First-principles data

r2SCAN+U+rVV10 run on BaNiCl5 (Immm, orthorhombic) finished: electron effective mass along b = 0.80 m_e
DFT-r2SCAN run on Sr2PtSnO6 (P2_1/c, monoclinic) finished: electron effective mass along b = 0.91 m_e, electron effective mass at 12° from c* = 1.0 m_e, electron effective mass along a direction 12° from [100] = 1.1 m_e